DFT results

formula, symmetry, system, functional, surface energy per unit area [J/m^2], experiment
A-La₂O₃, -, "(10-11) facet, d_slab = 11.8 Å", SevenNet-0 (machine-learned potential), 0.88, -
Ge1 In1 La2, Amm2, "(110) facet, d_slab = 9.4 Å", DFT-r2SCAN, 0.81, -
Pd8 Pt1 Zn2, C2/m, "(100) facet, d_slab = 20.1 Å", DFT-PBEsol, 2.02, -
Cd1 O1, I4/m, "(101) facet, d_slab = 10.4 Å", DFT-PBEsol, 0.52, "Cd1 O1 (Fm-3m): mean surface energy 0.5 J/m² (rough surface enthalpy from heat of dissolution of powder, heat of solution calorimetry)"